Calculated properties

Compound  Space group  Case  Theory  Vacuum work function [eV]
TiTaRu2  No. 225  (221) face  DFT (PBEsol)  4.16
NaAgSe2  C2/m  (10-1) surface  r2SCAN+rVV10  5.46
Sr2AlRhO6  No. 186  (10-10) face  r2SCAN meta-GGA  4.15
ordered SnSb0.5As1.5  No. 139  (103) face  r2SCAN+rVV10  4.63
Nb6IrSi  No. 53  (110) face  r2SCAN meta-GGA  3.84
LaRu2Ga2B  No. 123  (001) face  DFT (PBEsol)  2.64
MnNiAs  No. 129  (110) face  r2SCAN meta-GGA  4.59
Ta2WB2  No. 127  (100) face  r2SCAN meta-GGA  4.28
ordered Zr0.5Ti0.5B2  No. 191  (11-24) face  r2SCAN meta-GGA  4.02
Cr3Re2C4  No. 160  (0001) face, treated as non-magnetic  r2SCAN meta-GGA  4.48
ZrSi (zirconium monosilicide)  No. 141  (112) face  r2SCAN meta-GGA  4.15
ε-Cu3Sn  No. 59  (100) face  r2SCAN meta-GGA  4.66
La3Pd3Se4  No. 220  (210) face  r2SCAN meta-GGA  3.16
MnPtO4  No. 10  (10-1) face  r2SCAN meta-GGA  6.92
Cs8Te  No. 87  (310) face  r2SCAN meta-GGA  1.90
ZrCoGe  No. 62  (112) face  r2SCAN meta-GGA  4.13
Ca3Y2C10  No. 71  (150) face  r2SCAN meta-GGA  2.66
SrNi2Ge  No. 166  (10-17) face, treated as non-magnetic  r2SCAN meta-GGA  2.74
Mg2AlB4O  No. 166  (01-18) face  r2SCAN meta-GGA  3.80
ordered Ta0.5Nb0.5C  No. 166  (10-14) face  r2SCAN meta-GGA  3.62
Zr2CI2  No. 164  (0001) face  r2SCAN+D4  3.77
AgTe3  No. 166  (10-17) face  r2SCAN meta-GGA  4.71
ZrNi2Be3  P6/mmm  (20-21) surface  r2SCAN+rVV10  4.20
MgMnB4  Pbam  (211) surface  r2SCAN meta-GGA  4.51
SrCo2Al9  No. 36  (010) face, treated as non-magnetic  r2SCAN meta-GGA  3.25
NbSi2P4  No. 160  (0001) face  r2SCAN+D4  5.59
CaCu2Ga  No. 194  (10-13) face  r2SCAN meta-GGA  3.64
Sm3Ni2B2N3  No. 139  (110) face, treated as non-magnetic  r2SCAN meta-GGA  2.83
Hf6CN  P-31c  (11-22) surface  r2SCAN meta-GGA  4.01
Sr7LaPt2  No. 12  (001) face  r2SCAN meta-GGA  2.64
ordered Hg0.5Cd0.5In  No. 123  (110) face  r2SCAN meta-GGA  4.00
CoZn2Al6  I4/mmm  (102) surface, no spin  r2SCAN meta-GGA  4.35